Ag5In4Sn (space group Cm), +2% biaxial strain in the (010) plane, other dimensions held by PBEsol (remark: doubtful) => energy difference ΔE with respect to the unstrained lattice 7.373 meV per atom
cadmium mercury zinc sulfide CdHg₂ZnS₄ (space group #38), (100) biaxial strain, ε = +1.5% by Stillinger-Weber (force field) => energy difference ΔE with respect to the unstrained lattice 4.017 meV per atom, average in-plane stress (tensile positive) 1.774 GPa